r2SCAN+rVV10 run on tetragonal MgF₂ (101) on top of orthorhombic LaGaO₃ (110), lattice match 3 finished: interface separation energy = 1.25 J/m^2, shortest distance across the interface = 1.98 angstrom, interface dipole = 1.24 eV
r2SCAN+rVV10 run on Ru (0001)/YTaO₄ (−111) (M′-fergusonite type) interface finished: interface distance d_int = 1.85 angstrom